Formula  Space group  Case  Method  Specific surface energy [J m-2]
In2GaAs2Sb (0 1 0) surface  Imm2  film thickness 12.9 Å  r2SCAN  0.59